Computed values

- wurtzite AlN (P63mc), Ru on Al's site, charge +1, no free-carrier scattering, 1e20 defects/cm³, averaged over directions: HSE06 (partly with r²SCAN force constants) + T-matrix and Boltzmann transport (remark: the same calculation in r2SCAN missed its lab check on dopants that give free carriers; from a small supercell, whose images affect the defect strongly) κ_lat at room temperature with the defects modeled as pure mass disorder 152 W m-1 K-1